First-principles data

Q: What does r²SCAN on HSE06 geometries give for Ta replacing Hf next to interstitial N in monoclinic HfO2 [P2_1/c] (charge -3, spin 1/2, about C1 symmetry, nucleus: Hf with 7 O at 2.06 to 2.20 Å, 3.38 Å from the atom with the most spin)?
A: The net spin on the atom (in its Voronoi cell) is 0.016 electrons.

Q: What does r²SCAN on HSE06 geometries give for Ag replacing Si in zinc-blende SiC (3C polytype, charge +1, spin 1, about C3v symmetry, nucleus: C with 4 Si at 1.89 Å, 2.92 Å from the atom with the most spin, mean of 3 alike)?
A: The net spin on the atom (in its Voronoi cell) is 0.029 electrons.